Computed values

Calculations on SrCu8P4 (I4/m) with DFT-r2SCAN yield a ⟨q_Bader⟩(Sr) of 1.50 e, a ⟨q_Bader⟩(Cu) of 0.23 e and a ⟨q_Bader⟩(P) of -0.84 e.